InGaZnO$_{4}$ (P2/m), substitutional Rh on the Ga site (Rh$_{Ga}$), Ga and Zn ordered in rows, charge +1, spin 1/2, about Cs symmetry, nucleus: In with 6 O at 2.16 to 2.23 Å, 4.98 Å from the atom with the most spin, mean of 2 alike / HSE06 hybrid DFT (remark: the isotropic part lacks core polarization) / smallest-magnitude principal value of the ¹¹⁵In hyperfine tensor 1.75 MHz / intermediate-magnitude principal value of the ¹¹⁵In hyperfine tensor 1.77 MHz / ¹¹⁵In HFC tensor principal value of greatest magnitude 2.35 MHz
c-In$_{2}$O$_{3}$, complex formed by substitutional N on the O site and substitutional Si on the In site (N$_{O}$–Si$_{In}$), charge +3, spin 1/2, on the In site with 6 O at a mean 2.19 Å, about C1 symmetry, nucleus: In with 5 O at 2.12 to 2.15 Å, 3.0 Å from the atom with the most spin / HSE06 hybrid DFT (remark: the isotropic part lacks core polarization) / smallest-magnitude principal value of the ¹¹⁵In hyperfine tensor -13.0 MHz / intermediate-magnitude principal value of the ¹¹⁵In hyperfine tensor -15.3 MHz / ¹¹⁵In HFC tensor principal value of greatest magnitude -15.7 MHz
diamond cubic Si (Fd-3m), complex formed by In on a lattice site and interstitial C (In$_{Si}$–C$_{i}$), charge 0, spin 1/2, about Cs symmetry, nucleus: In with 5 Si at 2.54 to 3.02 Å, part of the defect, 3.92 Å from the atom with the most spin / HSE06 hybrid DFT (remark: sensitive to the k-mesh; rough, as it's sensitive to the k-mesh; the isotropic part lacks core polarization) / smallest-magnitude principal value of the ¹¹⁵In hyperfine tensor -1.63 MHz / intermediate-magnitude principal value of the ¹¹⁵In hyperfine tensor -3.38 MHz / ¹¹⁵In HFC tensor principal value of greatest magnitude -4.10 MHz
zinc-blende InP, In vacancy (V$_{In}$), charge -1, spin 1, about C2v symmetry, nucleus: In with 4 P at 2.53 to 2.59 Å, 4.86 Å from the atom with the most spin, mean of 4 alike / HSE06 hybrid DFT (remark: a lower, rearranged state exists; the ground state is unsure; the isotropic part lacks core polarization) / smallest-magnitude principal value of the ¹¹⁵In hyperfine tensor 11.6 MHz / intermediate-magnitude principal value of the ¹¹⁵In hyperfine tensor 11.8 MHz / ¹¹⁵In HFC tensor principal value of greatest magnitude 17.2 MHz